Calculated properties

formula, symmetry, system, theory, remark, substitution energy [eV]
Pb2 Sc2 Se5, P3̄m1, "Cl replacing Se (ClSe) (next to 3 Sc), 1 out of 20", LDA, doubtful: it includes the strain energy of another functional's geometry, -1.12
tetragonal perovskite PbTiO₃, -, "Bi replacing Ti (BiTi), 1 out of 6", LDA, doubtful: it includes the strain energy of another functional's geometry, 7.72
Cu1 Li1 O1, I4/mmm, "Na replacing Li (NaLi), 1 out of 12", PBEsol, doubtful: it includes the strain energy of another functional's geometry, 1.00
β-BiI, -, "S replacing I (SI) (site 1 of 2), 1 out of 12", PBE+D3(BJ), doubtful, 0.91